Simulation summary

monoclinic K1 O5 Ti1 U1 (space group C2/c, No. 15) was studied in HSE06 hybrid DFT, where its theoretical minimum direct energy gap equals 3.81 eV.